Computed values

ωB97X-D3(BJ) run on gaseous Ir(acac)3⁻, doublet, anion of: tris(acetylacetonato)iridium (remark: the ion is at best metastable) finished: zero-point energy = 9.233 eV
LAK on r²SCAN geometries run on amorphous ternary oxide containing indium and gallium in a mole ratio of 1 to 1, In atom (neighbours O at 2.12, 2.13, 2.18, 2.19 and 2.29 Å; nearest metal Ga at 3.06 Å; 5.94 Å from the defect) at an O vacancy holding one H (charge 0; as H on metal; the missing O was bonded to 3 In; nearest metals In at 1.9 Å, In at 2.1 Å, Ga at 3.2 Å, In at 3.3 Å and In at 3.5 Å) (remark: not checked against measurements; a learned potential made the glass; it may ionize in a larger cell; the isotropic part lacks core polarization; this form is never the stable one in HSE06) finished: isotropic ¹¹⁵In hyperfine coupling = 92.0 MHz, principal ¹¹⁵In hyperfine value (smallest in size) = 92.0 MHz, principal ¹¹⁵In hyperfine value (middle in size) = 92.0 MHz, principal ¹¹⁵In hyperfine value (largest in size) = 93.0 MHz
one-shot HSE06 on r²SCAN+rVV10 orbitals and geometries run on slab model of the orthorhombic Pca21 Hf0.5Zr0.5O2 (010) surface (free-standing, 8 cation layers), polar axis c, Hf and Zr in alternate planes, in-plane lattice relaxed, with areas as cut, bare (remark: this method missed its lab check; the k-mesh can miss a band edge) finished: ionisation energy (from the bulk band edge, mean of both faces) = 8.49 eV
B3LYP-D4/C-PCM run on the second intermediate in the aqueous cleavage of the Ge-F bond of [GeF4-F]⁻ by water, 3 further explicit waters, in pure water, associative path; at this point: adduct finished: Ge-F distance (bond to the leaving group) = 1.861 Å, Ge-O distance (new bond) = 1.884 Å, angle between the new bond and the bond to the leaving group = 91 degrees
optB88-vdW//rev-vdW-DF2 run on OH* + * → H* + O* on Ir(211), with * a surface site (remark: the same calculation in rev-vdW-DF2 missed its lab check) finished: activation barrier from the adsorbed reactant = 1.01 eV
r²SCAN+rVV10 run on Zn0.67Mg0.33O:Sr (8.33 cat%), layered hexagonal structure with the layers fixed flat, fully relaxed, single Zn28Mg16Sr4O48 SQS (remark: not checked against measurements) finished: lattice constant a = 3.503 Å, lattice constant c = 4.425 Å
rev-vdW-DF2 run on SiFCH3 on the Co/Si-terminated (100) surface of CoSi finished: net Bader charge on the adsorbate = 0.31 e, work function change on adsorption (one adsorbate per 1.17 nm²) = -0.22 eV, highest harmonic wavenumber of the adsorbate = 3035 cm-1
transition-state theory on r²SCAN+rVV10 run on lone Ru adatom at a step of Mo(110) whose edge runs along a close-packed row (remark: this method missed its lab check on barriers; the slab's magnetism may be an artefact; the prefactor is assumed, and may be tenfold off) finished: rate per path of descending the step by exchange (25 °C) = 4.6e-05 s⁻¹, rate per path of descending the step by exchange (100 °C) = 0.10 s⁻¹, rate per path of descending the step by exchange (250 °C) = 660 s⁻¹, rate per path of descending the step by exchange (400 °C) = 86000 s⁻¹
CCSD(T)//PBE0-D3(BJ) run on gas-phase reaction ZnH(CF3) → Zn + CHF3 (remark: not checked against measurements) finished: reaction enthalpy at 298 K = -40.1 kJ/mol
BEEF-vdW on rescaled rev-vdW-DF2 geometries run on Br in place of one Si atom in the top plane of the Si-terminated MnP-type RhSi(011) surface, indexed with b < a < c (remark: the same calculation in rev-vdW-DF2 missed its lab check on pure metals) finished: substitution energy (Br taken from gaseous HBr minus ½ H2, Si returned to solid Si) = 0.36 eV
B3LYP-D4/C-PCM run on second transition state for cleavage of the Si-N bond in the silicon nitride cluster model SiF3-N(SiH3)2 by aqueous H2F3⁻, 3 further explicit waters, etchant at 1 mol/L, associative path; at this point: Si-F forms and H transfer finished: Si-N distance (bond to the leaving group) = 1.762 Å, magnitude of the imaginary frequency = 117 cm-1, Si-F distance (forming bond) = 2.325 Å, angle between the forming bond and the bond to the leaving group = 179 degrees
r2SCAN run on zinc-blende SiC (3C, F-43m) containing 4.5×10²⁰ In atoms/cm³ in place of 0.926% of the C atoms, neutral dopants in a periodic supercell, undoped r2SCAN lattice parameters, without SOC (remark: not checked against measurements) finished: band velocity relative to the undoped band's (corrected for the array's band folding, valence band, at the level that one hole per dopant would reach) = 0.96, spectral weight kept by the unfolded band (valence band, at the level that one hole per dopant would reach) = 84 %, share of the band on In (valence band, at the level that one hole per dopant would reach) = 0.3 %, share of the band on the replaced atom before doping (valence band, at the level that one hole per dopant would reach) = 0.7 %
HSE06 run on O vacancy near the HfO2/SiO2/Si0.75Ge0.25(001) interface (Si0.75Ge0.25 strained to Si), 0.1 Å into the amorphous SiO2 from interface 1, the upper (001) face of Si0.75Ge0.25 against SiO2, at a site bonded to 2 Si (remark: one site in one model) finished: net spin moment (charge state -1) = 1 μB, shortest distance across the vacancy, Si-Si (charge state -1) = 4.34 Å, largest Hirshfeld spin of one atom, on Si (charge state -1) = 0.50 μB
harmonic transition-state theory on optB88-vdW//rev-vdW-DF2 run on the reaction (CH3)3CN* → CH3C(CH2)(CH3)N* + H* on W(110) (remark: the same calculation in rev-vdW-DF2 missed its lab check on barriers) finished: log10 of the forward rate constant in s⁻¹ (200 °C) = 4.1, log10 of the forward rate constant in s⁻¹ (300 °C) = 5.6, log10 of the forward rate constant in s⁻¹ (400 °C) = 6.7, log10 of the backward rate constant in s⁻¹ (300 °C, per site at unit coverages) = 3.6
harmonic transition-state theory on rev-vdW-DF2 run on reaction SiH3OC(CH3)(CHC(CH3)(O))* → acac* + SiH3* on Sc/Si-terminated ScSi(010) (axes c < a < b), acac: acetylacetonate (remark: this method missed its lab check on barriers; the program warned about an electronic state; it probably has a faster way to split) finished: log10 of the backward rate constant in s⁻¹ (300 °C, per site at unit coverages) = 5.9, log10 of the reaction probability per collision from the gas (300 °C) = 0.0
r2SCAN run on h-BN-like GaN with 18.8% Hf and 6.25% compensating vacancies on the cation sublattice, constrained to be planar, fully relaxed, single Ga36Hf9N48 SQS (remark: not checked against measurements) finished: lattice constant a = 3.390 Å, lattice constant c = 4.671 Å
harmonic transition-state theory on r²SCAN+rVV10//rev-vdW-DF2 run on bond cleavage in Mo(NH2)(PF3)3* yielding Mo(NH)(PF3)3* and H* on the Mo/N-terminated (001) facet of β-phase Mo2N (remark: the same calculation in rev-vdW-DF2 missed its lab check on barriers) finished: log10 of the forward rate constant in s⁻¹ (200 °C) = -1.7, log10 of the forward rate constant in s⁻¹ (300 °C) = 0.9, log10 of the forward rate constant in s⁻¹ (400 °C) = 2.8, log10 of the backward rate constant in s⁻¹ (300 °C, per site at unit coverages) = 2.5
optB88-vdW//rev-vdW-DF2 run on reaction Ru(tmm)(CO)3(g) + 11/2 O2(g) → Ru(s) + 4 CO2(g) + 3 CO(g) + 3 H2O(g), tmm: trimethylenemethane (remark: this method missed its lab check, putting depositions too far uphill) finished: electronic reaction energy = -20.79 eV, reaction free energy with each gas at 1 bar (200 °C) = -23.08 eV, reaction free energy with each gas at 1 bar (300 °C) = -23.56 eV, reaction free energy with each gas at 1 bar (400 °C) = -24.03 eV
CCSD(T)//ωB97X-D3(BJ) run on the gas-phase dissociative electron attachment e⁻ + SiH2(PH3) → SiH(PH3)⁻ + H (remark: not checked against measurements) finished: thermochemical threshold energy at 0 K = 2.47 eV
scalar-relativistic PBE0 run on pair of neutral C and Cd atoms in vacuum, lowest-energy electronic solution found, vs. two non-interacting atoms (remark: not checked against measurements) finished: interaction energy (0.45 Å apart) = 821.5 eV, interaction energy (0.5 Å apart) = 616.1 eV, interaction energy (0.6 Å apart) = 346.2 eV, interaction energy (0.7 Å apart) = 197.1 eV, interaction energy (0.8 Å apart) = 116.3 eV, interaction energy (0.9 Å apart) = 71.28 eV
harmonic transition-state theory on rev-vdW-DF2 run on dissociation of adsorbed AlHF2 into AlF2* and H* on Al-terminated Al3Ta(110) (remark: this method missed its lab check on barriers) finished: log10 of the forward rate constant in s⁻¹ (200 °C) = 5.9, log10 of the forward rate constant in s⁻¹ (300 °C) = 7.3, log10 of the forward rate constant in s⁻¹ (400 °C) = 8.3, log10 of the reaction probability per collision from the gas (300 °C) = 0.0
optB88-vdW//rev-vdW-DF2 run on reaction Ti(NH2)F4* + H* → Ti(NH2)F3* + HF* on the N/Ti-terminated TiN(100) surface (remark: the same calculation in rev-vdW-DF2 missed its lab check; a reactant or product has no intact minimum) finished: activation barrier from the separately adsorbed reactants = 1.72 eV
HSE06 on r²SCAN geometries run on amorphous ternary oxide containing gallium and zinc in a mole ratio of 5 to 1, Ga atom (neighbours O at 1.84, 1.86 and 1.89 Å; nearest metal Ga at 2.96 Å; 1.66 Å from the defect) with the most spin in its sphere at an O vacancy (charge +1; the missing O was bonded to 3 Ga; nearest metals Ga at 1.7 Å, Ga at 1.9 Å, Ga at 2.1 Å, Ga at 2.8 Å and Zn at 3.1 Å) (remark: not checked against measurements; a learned potential made the glass; this method's Ga and In couplings were 30 to 70% too small in two measured radicals; the isotropic part lacks core polarization; this form is never the stable one in HSE06) finished: isotropic ⁶⁹Ga hyperfine coupling = 1852 MHz, principal ⁶⁹Ga hyperfine value (smallest in size) = 1782 MHz, principal ⁶⁹Ga hyperfine value (middle in size) = 1783 MHz, principal ⁶⁹Ga hyperfine value (largest in size) = 1990 MHz
PBE0-D3(BJ) on r²SCAN+rVV10 geometries run on non-crystalline SiC hydrogenated to 42 at.% H (cell formula Si40C44H60), reaction Si-Si + NH3 → Si-NH2 + H-Si of one molecule with one Si-Si bond, one representative reaction site, Si(a)–Si(b) = 2.33 Å, attacked Si(a) bonded to 1 H, 1 C, 2 Si, leaving Si(b) bonded to 3 C, 1 Si, ∠Si(a)–Si(b)–X = 99°, 103°, 114° (remark: not checked against measurements; the glass is a bond-switching model; other bonds change too) finished: energy of the molecule beside the bond before it reacts (relative to the free gas and the empty glass) = 1.09 eV
scalar-relativistic CCSD(T) run on an isolated pair of neutral He and Tc atoms, lowest electronic state found, head-on collision, by centre-of-mass energy (remark: not checked against measurements) finished: distance of closest approach (at 1 eV) = 1.907 Å, distance of closest approach (at 3 eV) = 1.454 Å, distance of closest approach (at 10 eV) = 1.125 Å, distance of closest approach (at 30 eV) = 0.881 Å, distance of closest approach (at 100 eV) = 0.631 Å, distance of closest approach (at 300 eV) = 0.4424 Å
HSE06 run on near-interface H interstitial at Al2O3 on Al0.25Ga0.75N(0001), 3.8 Å from interface 1 into the amorphous Al2O3 layer, Ga-polar Al0.25Ga0.75N(0001) in contact with a-Al2O3, +1 charge state bonded to 1 O, -1 charge state bonded to 2 Al (remark: one site in one model; a metastable level; this method missed its lab check) finished: transition level above valence band of Al0.25Ga0.75N (0/-1) = 1.43 eV, transition level below conduction band of Al0.25Ga0.75N (0/-1) = 2.29 eV, transition level above valence band of amorphous Al2O3 (0/-1) = 1.95 eV, transition level below conduction band of amorphous Al2O3 (0/-1) = 3.48 eV
HSE06-D3//r²SCAN+rVV10 run on acetic acid adsorbed on α-cristobalite SiO2(101) with 2.4 OSiMe3 and 2.4 OH per nm², coverage 0.61 × 10¹⁴ cm⁻², molecular state (remark: not checked against measurements; distant slab atoms move, so it may depend on the cell's size; one of several forms of this termination; at best metastable, as a reacted form is lower in r2SCAN+rVV10) finished: adsorption energy (negative if bound) = -0.81 eV
r²SCAN on r²SCAN+rVV10 geometries run on HfO2 (amorphous, 6.7 surface OH per nm²), C atom (bonded to 2 O and C) of intact adsorbed tBuCOOH, adsorbate coverage of 0.84 per nm² (remark: one small patch, and a learned potential made the glass; at best metastable, as a reacted form is lower) finished: Bader charge of C (ground state) = 1.60 e
ωB97M-V/C-PCM//B3LYP-D4 run on aqueous cleavage of the Si-O bond of Si(C2H5)(OH)2-OSiH3 (a cluster model of a low-k film or a silane's monolayer) by water (helped by H3PO4), associative attack at 1 molar etchant, with 3 more water molecules included explicitly (remark: this method missed its lab check) finished: Gibbs energy of the reactant complex relative to the separated reactants (25 °C) = 18.2 kJ/mol, Gibbs energy of the first transition state relative to the separated reactants (Si-O forms, 25 °C) = 77.6 kJ/mol, Gibbs energy of the intermediate relative to the separated reactants (adduct, 25 °C) = 75.9 kJ/mol, Gibbs energy of the second transition state relative to the separated reactants (Si-O breaks and 2 H transfers, 25 °C) = 108.5 kJ/mol, Gibbs energy of the product complex relative to the separated reactants (25 °C) = 54.2 kJ/mol
r2SCAN run on niobium metal (Im-3m, cubic), substitutional titanium dopant (Ti_Nb) finished: relaxation volume (216-site supercell) = -1.1 Å³, distance from the defect atom to the nearest Nb atom = 2.87 Å, Bader charge of the Ti defect atom = 0.93 e
r²SCAN with HSE06 band edges run on GeSi3 (P-4m2, tetragonal), chromium replacing germanium (Cr_Ge), ordered alloy (remark: less sure for a partly filled d or f shell; a charge may not be stable; this method missed its lab check) finished: transition level above valence band (0/-1) = 0.85 eV, transition level below conduction band (0/-1) = 0.08 eV
DLPNO-CCSD(T)/CBS//B3LYP-D4 plus ωB97M-V/SMD solvation with no outer waters run on aqueous ligand substitution [Ge(HO2)(OH)4]⁻ + H2O2 → [Ge(HO2)2(OH)3]⁻ + H2O, ligand, in any protonation state: peroxide (remark: not checked against measurements, and ωB97M-V/SMD's mean absolute error on binding constants is 8.1 log units) finished: log10 of the equilibrium constant at 25 °C = 0.4